First-principles data

The (11-20) surface of SrHOBr (P63mc) (6.2 Å film) was studied in HISS, where its calculated lowest direct bandgap equals 5.967 eV.
The (110) surface of PbZrF6 (Cmme) (12.5 Å film) was studied in DFT (r2SCAN), where its calculated lowest direct bandgap equals 5.836 eV.
an ordered In0.2Ga0.8P(11-20) slab (R3m) (3.9 Å thin film) was studied in DFT (r2SCAN), where its calculated lowest direct bandgap equals 2.349 eV.
Within TASK, the (101) surface of ZrGeO4 (I41/a) (4.4 Å film) is found to have a calculated lowest direct bandgap of 4.828 eV.